DFT results

| Formula | Space group | System | Method | Remark | Result | measured |
|---|---|---|---|---|---|---|
| rhombohedral MgSnN2 (magnesium tin nitride) | R3m, rhombohedral | (11-20) surface, 8.4 Å slab | DFT-LDA | - | VBM depth below vacuum 5.23 eV | - |
| hexagonal W3TaSe8 | P-6m2, hexagonal | neutral Se monovacancy (site 2 of 4), 36-atom host supercell | PBE+D3(BJ) | - | average DOS within approximately ±0.4 eV of the Fermi level 0.221 states/eV per atom | - |
| rhombohedral YCoO3 (yttrium cobaltite) | R-3c, rhombohedral | (11-20) surface, 7.9 Å slab | DFT (PBE) | - | VBM depth below vacuum 4.90 eV | - |
| matlockite-type barium hydride chloride | - | neutral H monovacancy, 24-atom host supercell | optB88-vdW | doubtful | net spin magnetization integrated over the cell 0.000 Bohr magnetons; highest spin moment of any atom 0.000 Bohr magnetons | - |
| tetragonal Ni2Pt | I4/mmm, tetragonal | (110) surface, 7.5 Å slab | DFT (PBEsol) | - | work function φ 5.29 eV | - |
| rhombohedral InGaO3 | R3c, rhombohedral | (11-20) surface, 10.5 Å slab | WC | doubtful: it includes the strain energy of another functional's geometry | γ_surf 1.34 J/m^2 | - |
| monoclinic Al2GaIn2P5 | Cm, monoclinic | (010) surface, 6.0 Å slab | DFT (PBE) | - | average distance from each atom to its closest neighbor 2.400 Å; separation of the film's two opposite outermost atomic planes 4.616 Å; min. internuclear distance 2.335 Å | - |
| rhombohedral In2NAs | R3m, rhombohedral | - | DFT-LDA | doubtful: it includes the strain energy of another functional's geometry | enthalpy of formation 0.03 eV atom⁻¹ | - |
| cubic La2Zr2O7 (lanthanum zirconate) | Fd-3m, cubic | - | HSE06@PBE | - | calculated width of the largest electronic gap close to E_F 5.713 eV; calculated electronic gap between occupied and empty levels 5.713 eV | - |
| hexagonal ZrGe (zirconium monogermanide) | P63/mmc, hexagonal | (10-10) surface, 6.6 Å slab | DFT (PBEsol) | doubtful: it includes the strain energy of another functional's geometry | γ_surf 1.33 J/m^2 | - |
| monoclinic Nb2Ta4N3 | C2/m, monoclinic | - | LAK | - | average DOS within approximately ±0.4 eV of the Fermi level 0.355 states/eV per atom | - |
| orthorhombic ordered Zr0.5Ti0.5N | Pmmn, orthorhombic | (010) surface, 4.5 Å slab | optB86b-vdW | - | average DOS within approximately ±0.2 eV of the Fermi level 0.513 states/eV per atom | - |
| orthorhombic FeB4 (iron tetraboride) | Pnnm, orthorhombic | (010) surface, 13.2 Å slab | r²SCAN+rVV10 | doubtful: it includes the strain energy of another functional's geometry | γ_surf 3.88 J/m^2 | - |
| hexagonal ZrHf5N6 | P-6m2, hexagonal | - | LDA (VWN) | - | average DOS within approximately ±0.4 eV of the Fermi level 0.254 states/eV per atom | - |
| trigonal ordered Ga0.5Al0.5N | P3m1, trigonal | In on the Al site (site 2 of 2), site fraction 1/8 | HSE06@PBE | - | calculated width of the largest electronic gap close to E_F 3.806 eV; calculated electronic gap between occupied and empty levels 3.806 eV | - |
| orthorhombic W2VCN2 | Amm2, orthorhombic | (010) surface, 5.7 Å slab | DFT (PBEsol) | - | γ_surf 3.07 J/m^2 | - |
| trigonal PtHfSe3Te | P3m1, trigonal | P on the Se site (site 2 of 3), 8.33% P doping, -1% biaxial strain in the (0001) plane | optB88-vdW | - | average DOS within approximately ±0.4 eV of the Fermi level 0.296 states/eV per atom | - |
| orthorhombic ordered Ta0.5Nb0.5 | Cmmm, orthorhombic | (100) surface, 9.8 Å slab | DFT (PBEsol) | - | γ_surf 2.65 J/m^2 | - |
| tetragonal Ni2LaGe2 | I4/mmm, tetragonal | (100) surface, 6.2 Å slab | DFT (PBEsol) | - | average DOS within approximately ±0.2 eV of the Fermi level 0.712 states/eV per atom | - |
| ferroelectric orthorhombic zirconium dioxide | - | (100) surface, 5.3 Å slab | DFT (r2SCAN) | - | electron affinity 3.40 eV | ZrO2 (phase not stated): electron affinity = 2.5 eV |
| trigonal TiMoSe2Te2 | P3m1, trigonal | - | r²SCAN+D3(BJ) | - | lattice parameter along the a axis 3.508 Å; length of lattice vector c 13.38 Å | - |
| sylvite (potassium chloride) | - | - | r²SCAN+D3(BJ) | doubtful: it includes the strain energy of another functional's geometry | enthalpy of formation -2.30 eV atom⁻¹ | formation enthalpy = -435.9 kJ/mol, or -2.259 eV/atom (sylvite, 298 K) |
| trigonal GaTlSeTe | P3m1, trigonal | free-standing 2D crystal, 2L | hybrid DFT (HSE06) | - | calculated bandgap energy 1.26 eV | - |
| monoclinic Mo2WReP4I4 | Pm, monoclinic | - | optB86b-vdW | - | average DOS within approximately ±0.4 eV of the Fermi level 0.562 states/eV per atom | - |